Q: What does r2SCAN give for the Ta₃Mo₄Cr (110) surface (space group P4/mmm) (6.7 Å film)?
A: The mean distance to the nearest neighbour is 2.653 Å, the distance between the film's outermost nuclei is 4.516 Å and the shortest distance between two atoms is 2.443 Å.

Q: What does MACE-MPA-0 (machine-learned potential) give for tantalum incorporated on the hafnium sublattice in ordered Hf₀.₅Zr₀.₅O₂ (space group I4₁md) (1 in 4)?
A: The substitution energy is 2.24 eV.

Task: estimate the r2SCAN result for a neutral hafnium vacancy (site 3 of 3) in Hf₆NbC₇ (space group R3̄m) (42-atom cell).
Answer: mean outward shift of the defect site's first shell of neighbours 0.122 Å and largest shift of a host atom 0.126 Å

Task: estimate the HSEsol result for manganese incorporated on the chromium sublattice in Y₂CrFe (space group R3m) (1 in 7).
Answer: density of states within about 0.4 eV of the Fermi level 0.686 states/eV per atom